DFT results

When orthorhombic AmB4O7 [Pmn21, #31] is calculated with r²SCAN, the occupation n_6d per Am atom is 0.7, the americium 6d band centre (filled states only, valence band top at zero) is -7.11 eV, the occupation n_5f per Am atom is 7.0, the americium 5f band centre (filled states only, valence band top at zero) is -0.16 eV, the occupation n_2p per B atom is 0.8 and the boron 2p band centre (filled states only, valence band top at zero) is -10.04 eV.
We ran r²SCAN on triclinic FeGe4P4 [P1, #1] and found that its occupation n_3p per P atom is 3.5 and its phosphorus 3p band centre (filled states only, valence band top at zero) is -3.86 eV.
We ran r²SCAN on tetragonal Sr2Au3Al4Sn [P-4m2, #115] and found that its occupation n_5p per Sn atom is 3.0 and its occupied Sn 5p band center relative to the Fermi level is -3.56 eV.
We ran r²SCAN on orthorhombic Y3Zn3Sn2 [Cmcm, #63] and found that its occupation n_4d per Y atom is 2.3, its occupied Y 4d band center relative to the Fermi level is -1.92 eV, its occupation n_3d per Zn atom is 9.9, its occupied Zn 3d band center relative to the Fermi level is -7.54 eV, its occupation n_5s per Sn atom is 1.5 and its occupied Sn 5s band center relative to the Fermi level is -7.90 eV.
When hexagonal Ti6BBi2 [P-62m, #189] is calculated with r²SCAN, the occupation n_6p per Bi atom is 3.8 and the occupied Bi 6p band center relative to the Fermi level is -3.82 eV.
We ran r²SCAN on tetragonal W2Rh [I4/mmm, #139] and found that its occupation n_5d per W atom is 4.9, its occupied W 5d band center relative to the Fermi level is -2.96 eV, its occupation n_4d per Rh atom is 8.2 and its occupied Rh 4d band center relative to the Fermi level is -3.28 eV.
When monoclinic SrMgIn11 [C2/m, #12] is calculated with r²SCAN, the occupation n_5s per In atom is 1.3, the occupied In 5s band center relative to the Fermi level is -4.87 eV, the occupation n_5p per In atom is 2.0 and the occupied In 5p band center relative to the Fermi level is -3.34 eV.
When rhombohedral Yb2Zn17 [R-3m, #166] is calculated with r²SCAN, the occupation n_5d per Yb atom is 3.2, the occupied Yb 5d band center relative to the Fermi level is -2.90 eV, the occupation n_4f per Yb atom is 13.7, the occupied Yb 4f band center relative to the Fermi level is -0.31 eV, the occupation n_3d per Zn atom is 10 and the occupied Zn 3d band center relative to the Fermi level is -7.74 eV.
When Tl2YInI6 [R3] is calculated with r²SCAN+rVV10, the occupation n_5p per In atom is 1.0, the occupation n_5p per I atom is 5.3 and the iodine 5p band centre (filled states only, valence band top at zero) is -2.05 eV.
When KFeTi2O6 [C2/c] is calculated with r²SCAN+U, the occupation n_2p per O atom is 5.0 and the oxygen 2p band centre (filled states only, valence band top at zero) is -2.02 eV.
We ran r²SCAN+rVV10 on monoclinic PbAcAgS3 [P21/m, #11] and found that its occupation n_5f per Ac atom is 0.5, its actinium 5f band centre (filled states only, valence band top at zero) is -2.85 eV, its occupation n_3p per S atom is 4.7 and its sulfur 3p band centre (filled states only, valence band top at zero) is -2.06 eV.
We ran r²SCAN on TlInS2-III and found that its occupation n_3p per S atom is 4.7 and its sulfur 3p band centre (filled states only, valence band top at zero) is -2.54 eV.
When cubic Fr2NaSbBr6 [Fm-3m, #225] is calculated with r²SCAN+rVV10, the occupation n_5s per Sb atom is 2.0, the antimony 5s band centre (filled states only, valence band top at zero) is -7.39 eV, the occupation n_5p per Sb atom is 2.1, the occupation n_4p per Br atom is 5.6 and the bromine 4p band centre (filled states only, valence band top at zero) is -1.81 eV.
When orthorhombic CaPdAu3 [Cmcm, #63] is calculated with r²SCAN, the occupation n_4d per Pd atom is 9.5, the occupied Pd 4d band center relative to the Fermi level is -2.58 eV, the occupation n_5d per Au atom is 9.8 and the occupied Au 5d band center relative to the Fermi level is -4.37 eV.
We ran r²SCAN on rhombohedral Pt3Sn4 [R-3m, #166] and found that its occupation n_5d per Pt atom is 9.0, its occupied Pt 5d band center relative to the Fermi level is -3.83 eV, its occupation n_5s per Sn atom is 1.5, its occupied Sn 5s band center relative to the Fermi level is -7.61 eV, its occupation n_5p per Sn atom is 2.5 and its occupied Sn 5p band center relative to the Fermi level is -3.91 eV.
We ran r²SCAN on La2ScSn [P4/mmm] and found that its occupation n_5s per Sn atom is 1.4, its occupied Sn 5s band center relative to the Fermi level is -7.24 eV, its occupation n_5p per Sn atom is 3.0 and its occupied Sn 5p band center relative to the Fermi level is -2.01 eV.